Computed values

the arsenic vacancy with an added hydrogen atom near the interface of Al2O3 deposited on cation-terminated In0.5Ga0.5As(001) (2.0 Å into the In0.5Ga0.5As from interface 1, the upper cation-terminated (001) face of In0.5Ga0.5As against Al2O3) was studied in DFT-HSE06 (remark: one site in one model; the passivant doesn't stay bonded at the defect; its depth differs with its charge), where its net spin polarization N↑ − N↓ in charge state +2 equals 0.00 μ_B, its distance from the H atom to its nearest bonded neighbor, O, in the +2 charge state equals 0.986 Å and its atomic charge of H in the intrinsic atomic orbital basis, charge state +2 equals 0.36 e.

Within r²SCAN+rVV10, one Ar atom on free-standing monolayer 1H-WSe2 with two Se vacancies, one in each face and as close as they can be (in its physisorption well) is found to have a net spin magnetisation of 0.00 μ_B.

a regular Ge-Ge bond plus O near the GeO2-on-Ge(001) interface (1.1 Å into the Ge from interface 1) was studied in DFT-HSE06 (remark: one site in one model), where its net spin polarization N↑ − N↓ in charge state 0 equals 0.00 μ_B, its distance from the O atom to its nearest bonded neighbor, Ge, in the 0 charge state equals 1.769 Å and its atomic charge of O in the intrinsic atomic orbital basis, charge state 0 equals -0.85 e.

Within DFT-HSE06, missing O atom with H added, near the boundary of amorphous ZrO2 on amorphous SiO2 (0.3 Å into the amorphous ZrO2 from interface 1) (remark: one site in one model) is found to have a net spin polarization N↑ − N↓ in charge state +1 of 0.00 μ_B, a distance from the H atom to its nearest bonded neighbor, Si, in the +1 charge state of 1.492 Å and an atomic charge of H in the intrinsic atomic orbital basis, charge state +1 of -0.22 e.

Within DFT-HSE06, C_O with added H near the a-Al2O3/a-InGa3Zn2O8 interface (1.0 Å into the amorphous InGa3Zn2O8 from interface 1) (remark: one site in one model; the passivant doesn't stay bonded at the defect) is found to have a net spin polarization N↑ − N↓ in charge state +4 of 1 μ_B and a largest atomic Hirshfeld spin population, on C, charge state +4 of 0.48 μ_B.

an O vacancy with added N near the Al2O3/GaN(0001) interface (0.8 Å into the amorphous Al2O3 from interface 1, the Ga face, (0001), of GaN against Al2O3) was studied in DFT-HSE06 (remark: one site in one model), where its net spin polarization N↑ − N↓ in charge state 0 equals 1 μ_B, its distance from the N atom to its nearest bonded neighbor, Ga, in the 0 charge state equals 1.869 Å, its atomic charge of N in the intrinsic atomic orbital basis, charge state 0 equals -0.69 e and its largest atomic Hirshfeld spin population, on N, charge state 0 equals 0.77 μ_B.

interstitial O near the interface of amorphous ZrO2 on amorphous Al2O3 (1.5 Å into the amorphous Al2O3 from interface 1, bonded to 1 Al + 3 Zr at charge +2, bonded to 3 Al + 1 Zr at charge -2) was studied in DFT-HSE06 (remark: one site in one model), where its net spin polarization N↑ − N↓ in charge state 0 equals 0.00 μ_B, its minimum bond length at the O atom (O–O bond), charge state 0 equals 1.421 Å and its atomic charge of O in the intrinsic atomic orbital basis, charge state 0 equals -0.43 e.

Within DFT-HSE06, C_O with added H near the a-HfO2/a-InGaZn4O7 interface (6.2 Å into the amorphous InGaZn4O7 from interface 1) (remark: one site in one model) is found to have a net spin polarization N↑ − N↓ in charge state +4 of 1 μ_B and a largest atomic Hirshfeld spin population, on C, charge state +4 of 0.42 μ_B.

a vacancy on an O site with F incorporated, near the interface of Al2O3 on 4H-SiC(0001) (0.8 Å into the amorphous Al2O3 from interface 1, the Si face, (0001), of 4H-SiC against Al2O3) was studied in DFT-HSE06 (remark: one site in one model), where its net spin polarization N↑ − N↓ in charge state -1 equals 0.00 μ_B, its distance from the F atom to its nearest bonded neighbor, Si, in the -1 charge state equals 1.626 Å and its atomic charge of F in the intrinsic atomic orbital basis, charge state -1 equals -0.49 e.

one Se atom on free-standing graphene with a six-atom hole (one ring) whose 6 rim atoms are replaced by O (at the transition state for passing through) was studied in HSE06-D3(BJ) on r²SCAN+rVV10 geometries, where its net spin magnetisation equals 2 μ_B.

the sulfur-vacancy–hydrogen complex near the interface of amorphous-SiO2-capped monolayer MoS2 (1.5 Å into the monolayer MoS2 from interface 1) was studied in HSE06+D3(BJ) (remark: one site in one model), where its net spin polarization N↑ − N↓ in charge state +1 equals 0.00 μ_B, its distance from the H atom to its nearest bonded neighbor, Mo, in the +1 charge state equals 2.037 Å and its atomic charge of H in the intrinsic atomic orbital basis, charge state +1 equals -0.24 e.

missing O atom near the interface of amorphous La2O3 with amorphous HfO2 (5.4 Å into the amorphous HfO2 from interface 1, at a site bonded to 3 Hf) was studied in DFT-HSE06 (remark: one site in one model; the carrier is trapped on other atoms nearby), where its net spin polarization N↑ − N↓ in charge state -1 equals 1 μ_B, its d_min(Hf–Hf) across the vacancy, q = -1 equals 3.08 Å and its largest atomic Hirshfeld spin population, on Hf, charge state -1 equals 0.31 μ_B.

a single N atom on freestanding graphene with a pore formed by removing one C₆ ring and replacing the 6 edge atoms with O (at its deepest site) was studied in rev-vdW-DF2 on r²SCAN+rVV10 geometries (remark: bonds of the sheet break open; new bonds form within the sheet), where its net spin magnetisation equals 1 μ_B.

a complex of an O vacancy and 2 substitutional La (replacing 2 neighboring Hf) close to the amorphous HfO2/amorphous InGaZnO4 interface (5.7 Å into the amorphous HfO2 from interface 1) was studied in DFT-HSE06 (remark: one site in one model), where its net spin polarization N↑ − N↓ in charge state +1 equals 1 μ_B and its largest atomic Hirshfeld spin population, on O, charge state +1 equals 0.68 μ_B.

Within HSE06-D3(BJ) on r²SCAN+rVV10 geometries, one Ne atom on free-standing monolayer 1H-MoS2 with a vacancy of one Mo and all its six S neighbours (at the transition state for passing through) is found to have a net spin magnetisation of 4 μ_B, a largest absolute site moment pointing against the main moment, in its PAW sphere of 0.56 μ_B, a magnitude of the largest atomic moment in its PAW sphere of 1.20 μ_B and a computed Γ-point band gap (74-atom sheet supercell) of 0.82 eV.

an O vacancy with added F near the interface of amorphous Al2O3 on amorphous SiO2 (2.6 Å into the amorphous Al2O3 from interface 1) was studied in DFT-HSE06 (remark: one site in one model), where its net spin polarization N↑ − N↓ in charge state -1 equals 0.00 μ_B, its distance from the F atom to its nearest bonded neighbor, Al, in the -1 charge state equals 1.717 Å and its atomic charge of F in the intrinsic atomic orbital basis, charge state -1 equals -0.50 e.

Within DFT-HSE06, Zr-for-S substitution in a freestanding 2H-phase MoS2 monolayer (remark: such sites, shapes and spins missed their lab check) is found to have a total spin magnetisation (q = -1) of 1 μ_B, a separation between the Zr atom and its closest neighbour, S, for q = -1 of 2.61 Å and a Bader net charge on zirconium in charge state -1 of 1.42 e.

Within DFT-HSE06, nitrogen on the oxygen site near the interface of a-HfO2 on a-InGa3Zn2O8 (2.3 Å into the amorphous InGa3Zn2O8 from interface 1, at a site bonded to 2 Ga + 1 In) (remark: one site in one model; its depth differs with its charge) is found to have a net spin polarization N↑ − N↓ in charge state +4 of 1 μ_B, a distance from the N atom to its nearest bonded neighbor, O, in the +4 charge state of 1.293 Å, an atomic charge of N in the intrinsic atomic orbital basis, charge state +4 of 0.15 e and a largest atomic Hirshfeld spin population, on N, charge state +4 of 0.52 μ_B.

missing O atom with N added, near the boundary of amorphous Hf0.5Zr0.5O2 on amorphous SiO2 (1.2 Å into the amorphous Hf0.5Zr0.5O2 from interface 1) was studied in DFT-HSE06 (remark: one site in one model; the defect moves or rebonds away from this site), where its net spin polarization N↑ − N↓ in charge state +3 equals 2 μ_B, its distance from the N atom to its nearest bonded neighbor, O, in the +3 charge state equals 1.194 Å, its atomic charge of N in the intrinsic atomic orbital basis, charge state +3 equals -0.18 e and its largest atomic Hirshfeld spin population, on N, charge state +3 equals 0.82 μ_B.

Within DFT-HSE06, C on Hf's site near the interface of amorphous HfO2 on amorphous SiO2 (0.1 Å into the amorphous SiO2 from interface 2, at a site bonded to 7 O) (remark: one site in one model) is found to have a net spin polarization N↑ − N↓ in charge state -2 of 0.00 μ_B, a distance from the C atom to its nearest bonded neighbor, O, in the -2 charge state of 1.244 Å and an atomic charge of C in the intrinsic atomic orbital basis, charge state -2 of 0.25 e.

Within DFT-HSE06, interstitial N near the interface of SiO2 on Si(001) (model 2) (1.3 Å into the Si from interface 1, bonded to 3 Si at charge +1, bonded to 3 Si at charge -1) (remark: one site in one model; the defect moves or rebonds away from this site) is found to have a net spin polarization N↑ − N↓ in charge state -1 of 0.00 μ_B, a distance from the N atom to its nearest bonded neighbor, Si, in the -1 charge state of 1.681 Å and an atomic charge of N in the intrinsic atomic orbital basis, charge state -1 of -1.11 e.

Within DFT-HSE06, interstitial O near the interface of amorphous Al2O3 on amorphous InGaZnO4 (1.5 Å into the amorphous InGaZnO4 from interface 2, bonded to 1 In + 2 O at charge +2, bonded to 1 Al + 1 Ga + 1 In + 1 Zn at charge -2) (remark: one site in one model; its depth differs with its charge) is found to have a net spin polarization N↑ − N↓ in charge state -2 of 0.00 μ_B, a distance from the O atom to its nearest bonded neighbor, Al, in the -2 charge state of 1.848 Å and an atomic charge of O in the intrinsic atomic orbital basis, charge state -2 of -0.88 e.

Within DFT-HSE06, F on N's site with added H near the interface of Si3N4 on the polar faces of GaN (1.2 Å into the GaN from interface 1, the Ga face, (0001), of GaN against Si3N4) (remark: one site in one model; its rebonding leaves an atom further out short of a bond) is found to have a net spin polarization N↑ − N↓ in charge state 0 of 1 μ_B and a largest atomic Hirshfeld spin population, on Si, charge state 0 of 0.47 μ_B.